Computed values

* Pd5CrP (No. 123), neutral v_P center, 28-site supercell, all Δμ = 0 relative to the elemental phases: r2SCAN+rVV10 E_f 3.33 eV
* Nb2CSi(11-20) surface (No. 194), 6.4 Å thick film: HSE06 hybrid DFT (remark: doubtful: it includes the strain energy of another functional's geometry) E_surf 2.63 J/m^2
* CuYS2 (No. 62), Se_S center (4-fold site), site fraction 1/16: WC computed widest band gap in the vicinity of the Fermi level 1.571 eV, computed energy gap between occupied and unoccupied states 1.571 eV
* β-aluminum titanate (No. 63), Ru_Ti center, with 25% ruthenium: r2SCAN meta-GGA (remark: doubtful: two programs disagree under PBEsol) maximum local spin moment 1.237 μB
* InOsBa2O6 (No. 225), Rb_Ba center, site fraction 1/6: HSEsol (remark: not the ground state) computed widest band gap in the vicinity of the Fermi level 1.459 eV, computed energy gap between occupied and unoccupied states 0.000 eV, total spin moment per cell 8 μB, maximum local spin moment 1.561 μB
* Zn2HgS2Se(11-20) surface (No. 156), 6.0 Å thick film: DFT-LDA computed bandgap 1.82 eV
* AlCa2GeAs (No. 11): r2SCAN+rVV10 heat of formation -0.90 eV/atom
* strontium orthostannate (No. 138), K_Sr center, site fraction 1/8: r2SCAN meta-GGA total spin moment per cell 1 μB, maximum local spin moment 0.184 μB
* Heusler AlCo2Ti, Mo_Ti center, site fraction 1/8: r2SCAN meta-GGA substitutional energy 1.27 eV
* Sn2In3RhSc3(10-10) surface (No. 189), 12.7 Å thick film: r2SCAN meta-GGA average nearest-neighbor distance 2.789 Å, slab thickness between the outermost nuclei 10.84 Å, shortest interatomic contact 2.660 Å
* AgPtRh (No. 129), Ni_Pt center, with 25% nickel: r2SCAN+rVV10 electronic density of states near the Fermi level (within about 0.4 eV) 0.964 states/eV per atom
* Ga2Al5BAs8 (Fmm2), neutral As vacancy (site 2 of 4), 32-atom cell: DFT-LDA (remark: doubtful: the moment doesn't fit the electron count, so bands are partly filled on this k-mesh) total spin moment per cell 0.854 μB, maximum local spin moment 0.059 μB
* Ga3Pd (No. 63): PET-MAD-S 1.6 (machine-learned potential) heat of formation -0.33 eV/atom
* PdAuAgIn (I-4m2), (100) surface, 10.4 Å film: SevenNet-l3i5 (machine-learned potential) E_surf 0.84 J/m^2
* CuRu2NbTa2(110) surface (No. 99), 4.3 Å thick film: r2SCAN+SOC electronic density of states near the Fermi level (within about 0.2 eV) 0.951 states/eV per atom
* Cs3Rb2I5 (C2/m): r2SCAN meta-GGA reciprocal of the direction-averaged inverse hole effective mass 1.318 m_0